First-principles data

AgMg2GaO4 (I-42m) by vdW-DF-cx → directionally averaged hole effective mass (harmonic mean) 2.232 m₀
Mg2Sc3AlO8 (R-3m) by MACE-MPA-0 (machine-learned potential) → C44 72.10 GPa, VRH Poisson's ratio 0.285, vL (polycrystal) 8.685 km s⁻¹, S-wave velocity of the polycrystalline material 4.762 km s⁻¹, elastic Debye temperature θD 698.1 K
GaBr2I (P63/mmc) by AM05 → CBM effective mass 0.65 m₀
Zr3Ir2AgAl3 (P-62m) by PBEsol (remark: without LO-TO splitting) → highest optical phonon frequency at Γ 322 1/cm
NbV2Al3 (C2/m) by r²SCAN+SOC → atomic volume 15 Å³/atom
ordered Fe4CoSn0.5Ge0.5 (I4/mmm) by r²SCAN+rVV10 (remark: doubtful: it includes the strain energy of another functional's geometry) → heat of formation 0.1 eV per atom
ordered Mg0.75Zn0.25O (Pm-3m), under 20 GPa pressure by PBEsol+U → computed band gap 3.2 eV
TaWSe2Te2 (P-6m2) by optB88-vdW (remark: without LO-TO splitting) → highest optical phonon frequency at Γ 270 1/cm